Calculated properties

crystal, space group, method, modulus of elasticity in shear [GPa], Young modulus [GPa], Poisson ratio, theoretical density [g/cm3], bulk modulus [GPa], A^U
Ca2FeRh2, Immm, r²SCAN, 32.8, 87.2, 0.33, 5.69, 83.2, 0.54